Simulation summary

1T-silicon ditelluride [P-3m1, No. 164] / DFT (r2SCAN) / average DOS within approximately ±0.4 eV of the Fermi level: 0.397 states/eV per atom
TiTaNi₂Al₂Si₂ [Pmm2, No. 25] / SCAN+rVV10 / atomic volume: 13.5 Å^3/atom
Mg₂Ag₂BiSb [Imma, No. 74] / hybrid DFT (HSE06) / average DOS within approximately ±0.4 eV of the Fermi level: 0.138 states/eV per atom
TiMn₂Pt₃(010) [Cmmm, No. 65], 17.7 Å thick film / DFT (PBEsol) (remark: not the ground state) / average DOS within approximately ±0.2 eV of the Fermi level: 0.698 states/eV per atom / spin polarization near the Fermi level: -29.42 % / highest spin moment of any atom: 4.156 μB
TaNbMoRh [F-43m, No. 216], Au_{Rh} defect, 1 out of 8 / DFT (PBEsol) / substitution energy E_sub: 1.25 eV
Sr₆S₅Se [C2/m, No. 12] / DFT (PBEsol) / hole eff. mass (directional harmonic avg.): 0.492 m_e
LaZnAl [C2/m, No. 12] / MACE-MPA-0 (machine-learned potential) / compression modulus: 54 GPa
K₂NaSbO₄ [I-4, No. 82] / hybrid DFT (HSE06) (remark: doubtful) / hole eff. mass (directional harmonic avg.): 9.079 m_e